{"compound": "GaN6Sc4Y", "space_group": "C2", "method": "GGA-PBE", "hole mass (harmonic mean over directions) [m_e]": 0.397, "shear modulus (Hill average) [GPa]": 118.6, "Young's modulus (Hill average) [GPa]": 293.1}
{"compound": "LiNbO3-type zinc metastannate", "space_group": "R3c", "system": "+2% uniaxial strain along [11-20], other dimensions held", "method": "GGA-PBEsol", "hole mass (harmonic mean over directions) [m_e]": 2.434, "uniaxial stress, positive in tension [GPa]": 6.000}
{"compound": "GaInS3", "space_group": "C2/m", "method": "rev-vdW-DF2", "remark": "doubtful", "hole mass (harmonic mean over directions) [m_e]": 1.121}
{"compound": "AlGaNP", "space_group": "Pmc21", "method": "revPBE+D3", "remark": "doubtful: the gap is so narrow that the bands may be inverted", "hole mass (harmonic mean over directions) [m_e]": 0.469}
{"compound": "ordered Cd0.5Zn0.5Te", "space_group": "R3m", "system": "-2.4% biaxial strain in the (0001) plane", "method": "revTPSS", "hole mass (harmonic mean over directions) [m_e]": 0.196}
{"compound": "C3GeO8", "space_group": "C2", "system": "+2% uniaxial strain along [100]", "method": "LDA", "hole mass (harmonic mean over directions) [m_e]": 1.931}
{"compound": "cubic PbZrO3", "space_group": "Pm-3m", "method": "r²SCAN", "remark": "doubtful", "hole mass (harmonic mean over directions) [m_e]": 1.585}
{"compound": "ordered Ba0.5Sr0.5HfO3", "space_group": "P4/mmm", "method": "LDA", "remark": "doubtful", "hole mass (harmonic mean over directions) [m_e]": 1.191}